DFT results

- outward diffusion of F at the Al-terminated γ-TiAl(110) surface, indices of the four-atom cell, 1.5 F atoms/nm², from its most stable site up to 2.15 Å deep to that on the surface: RPBE + harmonic transition-state theory on rescaled rev-vdW-DF2 geometries and vibrations (remark: not checked against measurements) log10 k (k in s⁻¹) at 200 °C 8.7, log10 k (k in s⁻¹) at 300 °C 9.5, log10 k (k in s⁻¹) at 400 °C 10.0